DFT results

Q: What does r2SCAN meta-GGA give for Sr<sub>3</sub>MgOs<sub>2</sub>O<sub>9</sub> (space group P-3m1)?
A: The modulus of the Os atomic spin moment with SO coupling is 1.09 μB.

Task: estimate the r2SCAN meta-GGA result for VCoRuPt (space group Pmmm).
Answer: modulus of the V atomic spin moment with SO coupling 1.17 μB, modulus of the Co atomic spin moment with SO coupling 1.86 μB, modulus of the Ru atomic spin moment with SO coupling 0.92 μB and total spin mag. moment incl. SO coupling 1.50 μB per formula unit

Q: What does r2SCAN meta-GGA give for Mn2Co3IrAl2 (space group P-4m2)?
A: The modulus of the Mn atomic spin moment with SO coupling is 3.00 μB, the modulus of the Co atomic spin moment with SO coupling is 1.02 μB and the total spin mag. moment incl. SO coupling is 8.34 μB per formula unit.

Q: What does r²SCAN+rVV10 give for Na<sub>4</sub>Sc<sub>3</sub>VTe<sub>8</sub> (space group R-3m)?
A: The modulus of the V atomic spin moment with SO coupling is 2.22 μB and the total spin mag. moment incl. SO coupling is 2.21 μB per formula unit.

Q: What does r2SCAN meta-GGA give for FeNi9Pt2 (space group P4/mmm)?
A: The modulus of the Fe atomic spin moment with SO coupling is 3.17 μB, the modulus of the Ni atomic spin moment with SO coupling is 0.86 μB, the modulus of the Pt atomic spin moment with SO coupling is 0.33 μB and the total spin mag. moment incl. SO coupling is 10.81 μB per formula unit.

Task: estimate the r2SCAN meta-GGA result for FeIr3Al2 (space group P4/mmm).
Answer: modulus of the Fe atomic spin moment with SO coupling 3.40 μB and total spin mag. moment incl. SO coupling 4.37 μB per formula unit

Task: estimate the r²SCAN+U result for BiCo<sub>2</sub>F<sub>9</sub> (space group C2).
Answer: modulus of the Co atomic spin moment with SO coupling 3.10 μB

Q: What does r2SCAN meta-GGA give for MgTi4Pt5 (space group P4/mmm)?
A: The modulus of the Ti atomic spin moment with SO coupling is 0.61 μB.